Simulation summary

We ran HSE06+SOC on electrons in Rb2PO3F [Pnma] and found that its maximum power factor divided by relaxation time at 300 K is 2.9 ×10¹⁰ W/(m K² s), its maximum power factor divided by relaxation time at 600 K is 8.1 ×10¹⁰ W/(m K² s) and its maximum power factor divided by relaxation time at 900 K is 15 ×10¹⁰ W/(m K² s).
We ran DFT-r2SCAN on Ho(CH3ON)2(HCO2)3 [C2] and found that its α_e is 12.0, its Fröhlich α (holes) is 8.97 and its effective LO phonon energy ħω_LO is 45 meV.
When NiO4U [Imma] is calculated with r²SCAN+U, the nickel phonon band centre is 195 1/cm, the uranium phonon band centre is 162 1/cm and the oxygen phonon band centre is 394 1/cm.
We ran DFT-r2SCAN on MgTiSiO5 [Cc] (remark: signs depend on the cell's orientation) and found that its d31 is -1.0 pC/N, its d32 is 17.9 pC/N, its d33 is -66.3 pC/N and its d35 is 44.0 pC/N.
When BiO3Y [Pnma] (temperature: 300 K) is calculated with DFT-r2SCAN, the a-axis κ_ph within one 100 nm crystallite is 3.2 W/(m K), the b-axis lattice thermal conductivity of a single 100 nm grain is 3.4 W/(m K) and the lattice contribution to the thermal conductivity along c within one grain of size 100 nm is 3.2 W/(m K).
We ran DFT-r2SCAN on CuO4PtZn [Imma] and found that its copper phonon band centre is 216 1/cm, its zinc phonon band centre is 178 1/cm, its platinum phonon band centre is 204 1/cm and its oxygen phonon band centre is 483 1/cm.
When UP2S7 [Fddd] (at 300 K) is calculated with r²SCAN+rVV10, the ω at 50% κ_ph accumulation is 24 1/cm and the ω at 90% κ_ph accumulation is 56 1/cm.
When holes in Se5Sr6Te [C2/m] is calculated with r²SCAN+SOC, the thermoelectric power at 300 K and a carrier density of 1e+18 cm⁻³ is 501 μV K⁻¹, the thermoelectric power at 300 K and a carrier density of 1e+19 cm⁻³ is 306 μV K⁻¹, the thermoelectric power at 300 K and a carrier density of 1e+20 cm⁻³ is 132 μV K⁻¹ and the thermoelectric power at 300 K and a carrier density of 1e+21 cm⁻³ is 37 μV K⁻¹.
We ran DFT-r2SCAN on luzonite-type In0.25Ga0.75N (temperature: 300 K) and found that its heat-carrier mean free path (median) is 240 nm, its median group velocity of heat-carrying phonons is 3.5 km/s and its median lifetime of the phonons responsible for heat conduction is 58 ps.
When electrons in Ga3PTe3 [Cm] is calculated with r²SCAN+SOC (remark: The undoped crystal's own electrons and holes change the coefficient by 10 μV/K or more up to 10¹⁸ per cm³ at 300 K, up to 10¹⁹ at 600 K and up to 10²⁰ at 900 K, and the second set's often at heavier doping and lower temperature too. Those values hang on the gap, and on giving electrons and holes the same relaxation time. r2SCAN usually makes a gap too narrow. HSE06 gives these bands a gap of 0.38 eV), the thermoelectric power at 900 K and a carrier density of 1e+18 cm⁻³ is -90 μV K⁻¹, the thermoelectric power at 900 K and a carrier density of 1e+19 cm⁻³ is -107 μV K⁻¹, the thermoelectric power at 900 K and a carrier density of 1e+20 cm⁻³ is -166 μV K⁻¹ and the thermoelectric power at 900 K and a carrier density of 1e+21 cm⁻³ is -79 μV K⁻¹.
We ran DFT-r2SCAN on PRuS [P21/c] (temperature: 600 K) and found that its heat-carrier mean free path (median) is 46 nm, its median group velocity of heat-carrying phonons is 4.2 km/s and its median lifetime of the phonons responsible for heat conduction is 9.9 ps.
We ran HSE06+SOC on electrons in Na3AlF6 [Immm] and found that its thermoelectric power at 600 K and a carrier density of 1e+18 cm⁻³ is -515 μV K⁻¹, its thermoelectric power at 600 K and a carrier density of 1e+19 cm⁻³ is -319 μV K⁻¹ and its thermoelectric power at 600 K and a carrier density of 1e+20 cm⁻³ is -140 μV K⁻¹.
We ran DFT-HSE06 on Ca3Cu2F2O4 [I4/mmm] and found that its clamped-ion dielectric permittivity ε(∞) is 3.78, its index of refraction is 1.94, its refractive index anisotropy (Δn) is 0.301, its normal-incidence reflectivity from ε_∞ is 0.103 and its optical polarizability is 15.5 Å³ per formula unit.
We ran DFT-r2SCAN on As3Be2PSi2 [C2] (remark: signs depend on the cell's orientation) and found that its d34 is 1.5 pC/N and its d36 is 1.4 pC/N.
We ran r²SCAN+U on Al2MoF9 [P-3m1] (remark: without LO-TO splitting) and found that its top zone-centre optical mode is 751 1/cm.
When FeLa2O7Sb [Imma] is calculated with r²SCAN+U, the mean La on-site force constant is 212 N/m, the mean Fe on-site force constant is 180 N/m, the mean Sb on-site force constant is 539 N/m and the mean O on-site force constant is 177 N/m.
We ran r²SCAN+rVV10 on dithallium tritelluride [C2/c] and found that its largest phonon frequency in the Brillouin zone is 153 1/cm, its average phonon frequency ⟨ω⟩ is 64 1/cm, its Debye temp. (from avg. phonon frequency) is 122 K, its widest phononic band gap is 24 1/cm, its ZPE is 11.8 meV per atom and its gravimetric heat capacity at constant volume (298 K) is 0.156 kJ/(kg K).
When FeV(PO4)2F2 [P-1] (at 300 K) is calculated with r²SCAN+U, the a-axis κ_ph within one 100 nm crystallite is 5.2 W/(m K), the b-axis lattice thermal conductivity of a single 100 nm grain is 4.0 W/(m K) and the lattice contribution to the thermal conductivity along c within one grain of size 100 nm is 5.2 W/(m K).
We ran HSE06+SOC on holes in Ba5Cd2O2Sb4 [C2/m] and found that its thermoelectric power at 900 K and a carrier density of 1e+18 cm⁻³ is -106 μV K⁻¹, its thermoelectric power at 900 K and a carrier density of 1e+19 cm⁻³ is 59 μV K⁻¹, its thermoelectric power at 900 K and a carrier density of 1e+20 cm⁻³ is 205 μV K⁻¹ and its thermoelectric power at 900 K and a carrier density of 1e+21 cm⁻³ is 78 μV K⁻¹.
We ran HSE06+SOC on electron carriers in gallium orthotantalate [C2/m] and found that its maximum power factor divided by relaxation time at 300 K is 6.8 ×10¹⁰ W/(m K² s), its maximum power factor divided by relaxation time at 600 K is 16 ×10¹⁰ W/(m K² s) and its maximum power factor divided by relaxation time at 900 K is 25 ×10¹⁰ W/(m K² s).
We ran r²SCAN and r²SCAN+rVV10 on CdHgMg2Se4 [I-42m] and found that its static dielectric constant ε_0 is 10.1.
When Pt2In3 [P-3m1] is calculated with DFT-r2SCAN, the platinum phonon band centre is 88 1/cm and the indium phonon band centre is 123 1/cm.
When Ag6TaVSe8 [P-4m2] is calculated with r²SCAN and r²SCAN+rVV10, the clamped-ion dielectric permittivity ε(∞) is 5.68, the phonon contribution to the static permittivity is 0.47, the index of refraction is 2.38, the refractive index anisotropy (Δn) is 0.000, the normal-incidence reflectivity from ε_∞ is 0.167 and the optical polarizability is 66.6 Å³ per formula unit.
When holes in AgCuZrTe3 [C2/m] is calculated with r²SCAN+SOC (remark: The undoped crystal's own electrons and holes change the coefficient by 10 μV/K or more up to 10¹⁸ per cm³ at 300 K, up to 10¹⁹ at 600 K and up to 10²⁰ at 900 K, and the second set's often at heavier doping and lower temperature too. Those values hang on the gap, and on giving electrons and holes the same relaxation time. r2SCAN usually makes a gap too narrow. HSE06 gives these bands a gap of 0.54 eV), the maximum power factor divided by relaxation time at 300 K is 3.8 ×10¹⁰ W/(m K² s), the maximum power factor divided by relaxation time at 600 K is 13 ×10¹⁰ W/(m K² s) and the maximum power factor divided by relaxation time at 900 K is 25 ×10¹⁰ W/(m K² s).